Computed values

reaction SiHCl3* → SiHCl2* + Cl* on Si-terminated PtSi(011) (axes b < a < c) precovered with 3.8 PF3 per nm², periodic surface cell of 1.58 square nanometres; r²SCAN+rVV10//rev-vdW-DF2 (remark: the same calculation in rev-vdW-DF2 missed its lab check on clean surfaces' barriers; the layer has a lower arrangement that the search missed; the barrier may be too high, as the path starts above the reactants' lowest state; the layer rearranges into a higher form than its reference, and a lower one may exist; the saddle is mainly another motion than the bond's breaking; the clean surface's value is doubtful); ΔE_a,app (covered − clean), with gas-phase reference states 0.14 eV
reaction Rh(hfac)(CO)2* → Rh(hfac)(CO)* + CO* on Rh(211) precovered with 4.5 Si per nm², 1.78 nm² cell, hfac: hexafluoroacetylacetonate; RPBE//rev-vdW-DF2 (remark: DFT didn't follow the whole path; it binds differently on the clean surface); ΔE_a,app (covered − clean), with gas-phase reference states 0.69 eV
the reaction Al(CH3)2Cl* → Al(CH3)Cl* + CH3* on Al-terminated Al3Ta(110) precovered with 7.2 Br per nm², 1.4 nm² cell; RPBE//rev-vdW-DF2 (remark: the barrier may be far too high, as the path may not begin at the reactant's lowest pose; the surface itself rearranges; counts from the reactant's rearranged layer; the top may be too high, as its layer is in a higher form than the reactant's; may include a further rebuilding of the surface; it binds differently on the clean surface; the clean surface's value is doubtful); ΔE_a,app (covered − clean), with gas-phase reference states 1.97 eV
reaction Ru(acac)2(CO)2* → Ru(CH3C(O)CC(CH3)O)(acac)(CO)2* + H* on Al-terminated RuAl(100) precovered with 2.5 CH3 per nm², 1.61 nm² cell, acac: acetylacetonate; rev-vdW-DF2 (remark: this method missed its lab check on clean surfaces' barriers; the barrier may be far too high, as the path may not begin at the reactant's lowest pose; the clean surface was searched harder than the layer); ΔE_a,app (covered − clean), with gas-phase reference states 0.26 eV
reaction Cu(Me-amd)* → Cu* + Me-amd* on Al-terminated θ-CuAl2(001) precovered with 2.7 CH3CH(CH2)CH3 per nm², 1.46 nm² cell, Me-amd: N,N'-dimethylacetamidinate; optB88-vdW//rev-vdW-DF2 (remark: the same calculation in rev-vdW-DF2 missed its lab check on clean surfaces' barriers; the saddle has no imaginary mode on a rigid slab; the surface itself rearranges; the search may have missed a lower arrangement of the layer; the clean surface was searched harder than the layer); ΔE_a,app (covered − clean), with gas-phase reference states -0.25 eV
the reaction Ir(acac)(CO)2* → Ir(CO)2* + acac* on Ir(111) precovered with 15.5 Zn per nm², 1.61 nm² cell, acac: acetylacetonate; r²SCAN+rVV10//rev-vdW-DF2 (remark: the same calculation in rev-vdW-DF2 missed its lab check on clean surfaces' barriers; DFT didn't follow the whole path; it binds differently on the clean surface); ΔE_a,app (covered − clean), with gas-phase reference states 1.78 eV
reaction RuCp2* → Ru(Cp)* + (Cp)* on Ru(0001) precovered with 3.8 CO per nm², periodic surface cell of 1.59 square nanometres; optB88-vdW//rev-vdW-DF2 (remark: the same calculation in rev-vdW-DF2 missed its lab check on clean surfaces' barriers; the saddle is mainly another motion than the bond's breaking; the clean surface's value is doubtful); ΔE_a,app (covered − clean), with gas-phase reference states -0.24 eV
reaction MoCp(CO)2(NO)* + O* → MoCp(CO)(NO)* + CO2* on Mo(321) precovered with 10.8 O per nm², periodic surface cell of 1.67 square nanometres; rev-vdW-DF2 (remark: this method missed its lab check on clean surfaces' barriers; the barrier may be too high, as the path starts above the reactants' lowest state; the layer rearranges into a higher form than its reference, and a lower one may exist; the clean surface's cell may differ in width; the clean surface's value is doubtful); ΔE_a,app (covered − clean), with gas-phase reference states 4.26 eV
the reaction TaI5* → TaI4* + I* on Si-terminated TaSi2(10-12) precovered with 11.8 Si per nm², 1.53 nm² cell; RPBE//rev-vdW-DF2 (remark: the saddle has no imaginary mode on a rigid slab; the clean surface was searched harder than the layer; the clean surface's value is doubtful; the top lies below the separated reactants or products); ΔE_a,app (covered − clean), with gas-phase reference states 0.63 eV
reaction Ir(cyclo[CCHCHCHCH])* → Ir* + cyclo[CCHCHCHCH]* on Si-terminated IrSi(011) (axes b < a < c) precovered with 15.3 Si per nm², periodic surface cell of 1.57 square nanometres; rev-vdW-DF2 (remark: this method missed its lab check on clean surfaces' barriers; the saddle has no imaginary mode on a rigid slab; the layer is metastable); ΔE_a,app (covered − clean), with gas-phase reference states -1.59 eV
elementary step Al(C2H5)3* → Al(C2H5)2* + C2H5* on NiAl(110) (Al/Ni termination) precovered with 1.2 acetylacetonate per nm², 1.64 nm² cell, acac: acetylacetonate; r²SCAN+rVV10//rev-vdW-DF2 (remark: the same calculation in rev-vdW-DF2 missed its lab check on clean surfaces' barriers; the clean surface's cell may differ in width); ΔE_a,app (covered − clean), with gas-phase reference states 0.05 eV
reaction Ni(CH2CHCH2)(Cp)* → Ni(Cp)* + CH2CHCH2* on Ni-terminated δ-Ni2Si(100) (axes b < a < c) precovered with 5.7 CH3 per nm², periodic surface cell of 1.05 square nanometres; r²SCAN+rVV10//rev-vdW-DF2 (remark: the same calculation in rev-vdW-DF2 missed its lab check on clean surfaces' barriers; the layer rearranges into a higher form than its reference, and a lower one may exist; it binds differently on the clean surface; the clean surface's value is doubtful); ΔE_a,app (covered − clean), with gas-phase reference states 4.04 eV
reaction Ti(N(CH3)2)4* → Ti(N(CH3)2)3* + N(CH3)2* on Si-terminated C54-TiSi2(111) precovered with 3.9 N(CH3)2 per nm², periodic surface cell of 1.82 square nanometres; r²SCAN+rVV10//rev-vdW-DF2 (remark: the same calculation in rev-vdW-DF2 missed its lab check on clean surfaces' barriers; the search may have missed a lower arrangement of the layer; it binds differently on the clean surface); ΔE_a,app (covered − clean), with gas-phase reference states 3.39 eV
NbI5* dissociation to NbI4* + I* on the (10-12) face of Si-terminated NbSi2 carrying 6.5 CH3 per nm², periodic surface cell of 1.53 square nanometres; r²SCAN+rVV10//rev-vdW-DF2 (remark: the same calculation in rev-vdW-DF2 missed its lab check on clean surfaces' barriers; the barrier may be far too high, as the path may not begin at the reactant's lowest pose; the surface itself rearranges; the layer rearranges into a higher form than its reference, and a lower one may exist; may include a further rebuilding of the surface; it binds differently on the clean surface); ΔE_a,app (covered − clean), with gas-phase reference states 4.53 eV
the reaction Co(iPr-amd)2* → Co(CH3CH(CH3)NC(CH3)NC(CH3)CH3)(iPr-amd)* + H* on Co/Si-terminated CoSi(100) precovered with 3.8 I per nm², 1.56 nm² cell, iPr-amd: N,N'-diisopropylacetamidinate; rev-vdW-DF2 (remark: this method missed its lab check on clean surfaces' barriers; the program warned about an electronic state; the search may have missed a lower arrangement of the layer; it binds differently on the clean surface); ΔE_a,app (covered − clean), with gas-phase reference states 2.39 eV
the reaction MoI4* → MoI3* + I* on Si-terminated Mo3Si(110) precovered with 3.7 N(CH3)2 per nm², 1.35 nm² cell; optB88-vdW//rev-vdW-DF2 (remark: the same calculation in rev-vdW-DF2 missed its lab check on clean surfaces' barriers; the barrier may be too high, as the path starts above the reactants' lowest state; the layer rearranges into a higher form than its reference, and a lower one may exist; the search may have missed a lower arrangement of the layer); ΔE_a,app (covered − clean), with gas-phase reference states 3.11 eV